Simulation summary

In2S5 in C2/m was studied in TASK, where its calculated electronic band gap equals 1.7 eV.

Within TASK, aluminum-site vanadium in B2 NiAl in Pm3̄m, No. 221 (1 out of 16) is found to have a D(E) averaged from about 0.4 eV below to about 0.4 eV above E_F of 0.440 states/eV per atom, a spin polarisation near the Fermi level of 7.18 %, a net μ_spin per cell of 2.235 μB and a largest on-site spin moment of 1.679 μB.